ordered Cd₀.₅Zn₀.₅SiO₃ in P2₁/c, No. 14 | r2SCAN meta-GGA | volume: 11 Å³ per atom